Calculated properties

We ran r2SCAN+rVV10 on the reaction OH* + MeOH → OMe* + H2O (surface group's replacement) on OH-covered a-InGaZnO₄ with 6.9 OH sites per nm² (cell area 1.16 nm²) (remark: one patch of a glass that a learned potential made) and found that its d(Ga–O) of the new bond in the product is 1.80 Å and its d(H–O) of the new bond in the product is 0.97 Å.
We ran r2SCAN+rVV10 on the reaction O-H* + Ga(NEt2)3 → O-Ga(NEt2)2* + HNEt2 (first ligand exchange) on hydroxylated (010) surface of β-Ga₂O₃ with terminal and bridging OH densities of 5.8 and 5.8 nm⁻², respectively (1.37 nm² supercell) (remark: other bonds change too) and found that its d(Ga-O) of the new bond, product is 1.86 Å.
When the reaction O-H* + GaMe3 → O-GaMe2* + CH4 (first ligand exchange) on hydroxylated wurtzite ZnO(10-10), with 3.0 terminal OH, 3.0 bridging OH and 3.0 H2O per nm² (1.34 nm² cell) is calculated with r2SCAN+rVV10, the d(Ga-O) of the new bond, product is 1.91 Å.